Calculated properties

[r2SCAN meta-GGA] U2Co2Sn (P4/mbm, No. 127), (100) surface, film thickness 3.6 Å (remark: doubtful): density of electronic states g(E) within roughly 0.2 eV on either side of the Fermi level = 0.803 states/eV per atom, near-EF spin polarization = 38.64 %, largest single-site spin moment (m_max) = 2.627 Bohr magnetons
[DFT-LDA] Cu3Al4 (R-3m, No. 166): density of electronic states g(E) within roughly 0.2 eV on either side of the Fermi level = 0.329 states/eV per atom